DFT results

Q: What does rev-vdW-DF2 give for the reaction CH3CH2OH* → CH3CHOH* + H* on Mo(110) precovered with 8.9 Cl per nm² (1.12 nm² cell) (remark: this method missed its lab check on clean surfaces' barriers; the layer rearranges into a higher form than its reference, and a lower one may exist; only an estimate, as no saddle converged; it binds differently on the clean surface)?
A: The ΔE<sub>a</sub>,app (covered − clean), with gas-phase reference states is 1.40 eV.

Task: estimate the rev-vdW-DF2 result for the reaction Ru(cod)(CO)3* → Ru(cod)(CO)2* + CO* on Ru(0001) precovered with 10.1 H per nm² (1.59 nm² cell, cod: 1,5-cyclooctadiene) (remark: this method missed its lab check on clean surfaces' barriers; the search may have missed a lower arrangement of the layer; the clean surface's value is doubtful).
Answer: ΔE<sub>a</sub>,app (covered − clean), with gas-phase reference states 0.65 eV

Q: What does r2SCAN+rVV10//rev-vdW-DF2 give for the reaction Ir(cyclo[CCH2CH2CHCHCH2CH2CH])(MeCp)* → Ir(MeCp)* + cyclo[CCH2CH2CHCHCH2CH2CH]* on Ir(111) precovered with 3.7 N per nm² (A = 1.61 nm²) (remark: the same calculation in rev-vdW-DF2 missed its lab check on clean surfaces' barriers; DFT didn't follow the whole path; the clean surface's cell may differ in width; the clean surface's value is doubtful)?
A: The ΔE<sub>a</sub>,app (covered − clean), with gas-phase reference states is 0.93 eV.

Task: estimate the optB88-vdW//rev-vdW-DF2 result for the reaction Rh(EtCp)(cod)* → Rh(cyclo[CH2CH2CHCHCH2CHCHCH])(EtCp)* + H* on Rh(211) precovered with 7.9 O per nm² (1.78 nm² cell, cod: 1,5-cyclooctadiene) (remark: the same calculation in rev-vdW-DF2 missed its lab check on clean surfaces' barriers; the layer rearranges into a higher form than its reference, and a lower one may exist; it binds differently on the clean surface).
Answer: ΔE<sub>a</sub>,app (covered − clean), with gas-phase reference states 2.10 eV